DFT results

formula  case  method  remark  result
reaction of [MoO4]²⁻ with C3H6O3 in water to give [MoO3(C3H4O3)]²⁻ and H2O  ligand, in any protonation state: L-lactate  PBE0-D3(BJ)/SMD//B3LYP-D4 with no outer waters  not checked against measurements, and ωB97M-V/SMD's mean absolute error on binding constants is 8.1 log units  log10 of the equilibrium constant at 25 °C 5.5
otherwise H-covered Si(110)  reaction SiHCl3(g) → SiCl3* + H* (dissociative adsorption) at two bonded surface atoms (bare Si and bare Si), 1.25 nm² cell  transition-state theory on HSE06-D3(BJ)//r²SCAN+rVV10 with a ωB97M-V cluster correction  r2SCAN+rVV10 missed its lab check on barriers  log10 of the rate of crossing the barrier in s⁻¹ (from the gas at 1 Torr, per free site, 400 °C) -0.9; log10 of the rate of crossing the barrier in s⁻¹ (from the gas at 1 Torr, per free site, 600 °C) -0.4; log10 of the rate of crossing the barrier in s⁻¹ (from the gas at 1 Torr, per free site, 800 °C) 0.0; log10 of the rate of crossing the barrier in s⁻¹ (from the gas at 1 Torr, per free site, 1000 °C) 0.3; log10 of the rate constant of crossing the barrier in s⁻¹ (from the adsorbed state, 400 °C) 6.8; log10 of the rate constant of crossing the barrier in s⁻¹ (from the adsorbed state, 600 °C) 7.9
reaction MoH2Cp2* → MoH2(Cp)* + (Cp)* on Si-terminated tetragonal MoSi2(112)  -  harmonic transition-state theory on optB88-vdW//rev-vdW-DF2  the same calculation in rev-vdW-DF2 missed its lab check on barriers; the surface itself rearranges; DFT didn't follow the whole path  log10 of the backward rate constant in s⁻¹ (300 °C, per site at unit coverages) -7.1
sapphire (alumina)  oxygen self-interstitial, charge -1, spin 1/2, about C2 symmetry, nucleus: Al with 7 O at 1.85 to 2.14 Å, 1.85 Å from the atom with the most spin, mean of 2 alike  HSE06  this charge is never the stable one; the isotropic part lacks core polarization  principal ²⁷Al hyperfine value (smallest in size) -31.2 MHz; principal ²⁷Al hyperfine value (middle in size) -33.0 MHz; principal ²⁷Al hyperfine value (largest in size) -34.4 MHz
gas-phase reaction CH2ICHO → CH2CHO + I  -  a collision-limit estimate on ωB97M(2)//PBE0-D3(BJ) with Lindemann falloff  not checked against measurements  log10 of an upper bound on the rate constant in s⁻¹ (300 °C, in 100 Pa of N2) -3.9
a-InGaZnO (In:Ga:Zn = 4:1:1)  Zn atom (bonded to 4 O at 1.92 to 2.04 Å), no defects, quench #4  LAK on r²SCAN geometries  such values missed their lab check; a learned potential made the glass  quadrupole coupling C_Q of ⁶⁷Zn 24.4 MHz
GaN (gallium nitride)  fluorine–vacancy complex (F(N)–V(Ga)), charge +2, spin 3/2, about Cs symmetry, nucleus: Ga with 4 N at 1.93 to 1.94 Å, 1.94 Å from the atom with the most spin, mean of 2 alike  HSE06  a state with opposed spins is lower; the ground state is unsure  quadrupole coupling eQVzz/h of ⁶⁹Ga 9.52 MHz; field-gradient asymmetry η 0.63; net spin on the atom (in its Voronoi cell) -0.002 electrons; net s spin on the atom (in its PAW sphere) -0.006 electrons; net p spin on the atom (in its PAW sphere) -0.010 electrons; net d spin on the atom (in its PAW sphere) 0.010 electrons
gas-phase reaction [B(SiH3)3]2 → 2 B(SiH3)3  -  a collision-limit estimate on CCSD(T)//PBE0-D3(BJ)  not checked against measurements  log10 of an upper bound on the high-pressure rate constant in s⁻¹ (200 °C) -1.3; log10 of an upper bound on the high-pressure rate constant in s⁻¹ (300 °C) 2.6; log10 of an upper bound on the high-pressure rate constant in s⁻¹ (400 °C) 5.4